Computed values

With HSE06, we obtain for orthorhombic PbSiGe₂ (Amm2) (ε = +1.6% along [100], all other strain components zero) a density of states within about 0.2 eV of the Fermi level of 0.038 states/eV per atom.

Calculations on MgLa2SiO6 (R-3) with MACE-MPA-0 (machine-learned potential) yield an elastic constant C44 of 89.45 GPa, a Poisson's ratio (Hill average) of 0.279, a longitudinal speed of sound in a polycrystal of 6.776 km/s, a transverse speed of sound in a polycrystal of 3.750 km/s and an elastic Debye temperature of 554.1 K.

Calculations on rhombohedral KSmO₂ (R3̄m) (ε = +2.25% along [112̄0], all other strain components zero) with r2SCAN yield a magnetic moment of 1.2 μB per atom.

With SevenNet-0+D3(BJ) (machine-learned potential), we obtain for monoclinic C₂H₁₂F₆N₆Ti (C2/m) a shear modulus (Hill average) of 6.52 GPa, a Young's modulus (Hill average) of 17.78 GPa and a Poisson's ratio (Hill average) of 0.364.

Calculations on monoclinic NbPt₂Se₃Te₃ (Cm) (under 4 GPa pressure) with LDA (remark: doubtful: the average over energy may be far from the value at the Fermi level itself, and can even change the other way) yield a density of states within about 0.2 eV of the Fermi level of 0.514 states/eV per atom.

With PET-OMat-S (machine-learned potential), we obtain for tetragonal Cu₆SnGe (P4/mmm) an elastic constant C44 of 38.99 GPa, a Poisson's ratio (Hill average) of 0.377, a longitudinal speed of sound in a polycrystal of 4.197 km/s, a transverse speed of sound in a polycrystal of 1.866 km/s and an elastic Debye temperature of 262.2 K.

Calculations on monoclinic Hf₂Zr₂Se₇Te (Cm) (under 3 GPa pressure) with HSE06+D3(BJ) yield a volume of 23 Å³ per atom.

With PET-OMat-S (machine-learned potential), we obtain for orthorhombic Sr₃As₂ (Immm) a bulk modulus of 24 GPa.